{"compound": "BeZnSn2As4", "space_group": "I-42m", "method": "r2SCAN+SOC", "remark": "The undoped crystal's own electrons and holes change the coefficient by 10 μV/K or more up to 10¹⁸ per cm³ at 600 K and up to 10¹⁹ at 900 K, and the second set's often at heavier doping and lower temperature too. Those values, of which some even have their sign reversed, hang on the gap, and on giving electrons and holes the same relaxation time. r2SCAN usually makes a gap too narrow. HSE06 gives these bands a gap of 0.73 eV", "undoped Seebeck coefficient (a, 300 K) [μV/K]": -196, "undoped Seebeck coefficient (a, 600 K) [μV/K]": -196, "undoped Seebeck coefficient (a, 900 K) [μV/K]": -161, "undoped Seebeck coefficient (c, 300 K) [μV/K]": -375, "undoped Seebeck coefficient (c, 600 K) [μV/K]": -219, "undoped Seebeck coefficient (c, 900 K) [μV/K]": -150}